rhombohedral CaLa2SnO6 (space group R3) by r²SCAN -> cell length a 5.911 Å, lattice parameter c 14.41 Å, ρ 6.086 g/cm3, average distance from each atom to its closest neighbor 2.151 Å